ordered W₀.₅Mo₀.₅TeSe, nanosheet / vdW-DF-cx / electron affinity χ: 3.70 eV
ordered Sr₀.₅Ca₀.₅Zn₂P₂(010) surface in C2/m, no. 12, film 4.0 angstroms in thickness / HSE06@PBE / electron affinity χ: 2.45 eV
PbSnTe2 in R-3m, (11-20) surface, 4.5 Å film / WC / electron affinity χ: 3.54 eV
GeBi₂Te₄, nanosheet, with +3% equibiaxial strain applied in the sheet plane / DFT-PBE (remark: doubtful) / electron affinity χ: 4.70 eV
PbCl2-type ThS₂(001) surface, film 12.8 angstroms in thickness / PBE0 / electron affinity χ: 2.92 eV
AlGaO3 in R3c, (11-20) surface, 9.8 Å film / LAK / electron affinity χ: 4.54 eV
Ge₃STe₂(010) surface in Cm, no. 8, film 6.1 angstroms in thickness / DFT-PBEsol / electron affinity χ: 4.29 eV
AlGaN2 in Pca21, (100) surface, 11.0 Å film / DFT-PBE / electron affinity χ: 3.59 eV
BiSbSe₂Te in R3m, no. 160, nanosheet, 1 monolayer / optB86b-vdW / electron affinity χ: 4.82 eV
PbSnO2 in P4/nmm, sheet, 2 layers / PBE0@PBE / electron affinity χ: 3.08 eV
zinc-blende ScN(110) surface, film 10.3 angstroms in thickness / DFT-HSE06 / electron affinity χ: 1.77 eV
MoWS4 in Cm, sheet, 2 layers / PBE+D3(BJ) (remark: doubtful) / electron affinity χ: 4.05 eV
ilmenite-type MgGeO₃(0001) surface, film 18.3 angstroms in thickness / PBE+rVV10L / electron affinity χ: 2.05 eV
Cd₂ZnTe₃(110) surface in Cmc2₁, no. 36, film 13.2 angstroms in thickness / RPBE / electron affinity χ: 3.53 eV
NaNCO(112̄0) surface in R3m, no. 160, film 6.9 angstroms in thickness / LAK / electron affinity χ: 1.44 eV
GaS in P6₃mc, no. 186, nanosheet, 1 monolayer / HSE06@PBE / electron affinity χ: 3.49 eV
InGaSb2 in Pmn21, (100) surface, 6.7 Å film / DFT-PBEsol / electron affinity χ: 4.38 eV
ordered Cd₀.₂Zn₀.₈Se₀.₆Te₀.₄(112̄0) surface in R3m, no. 160, film 6.2 angstroms in thickness / DFT-PBEsol / electron affinity χ: 3.74 eV
ordered Hg₀.₅Zn₀.₅Se₀.₅Te₀.₅(112̄0) surface in P3m1, no. 156, film 8.6 angstroms in thickness / DFT-PBEsol / electron affinity χ: 4.29 eV
La₂O₂Se(112̄0) surface in P3̄m1, no. 164, film 6.1 angstroms in thickness / HSE06@PBE / electron affinity χ: 1.50 eV
carobbiite (KF), (110) slab, film 9.4 angstroms in thickness / DFT (LDA) / electron affinity χ: 1.11 eV
ZnSiCl₆, nanosheet / HSE06@PBE / electron affinity χ: 3.22 eV
YSc₃InN₅(110) surface in I4mm, no. 107, film 4.6 angstroms in thickness / HSE06+D3(BJ) / electron affinity χ: 1.92 eV
AgGaBr4 in C2/m, sheet, 1 layer / DFT (LDA) / electron affinity χ: 4.97 eV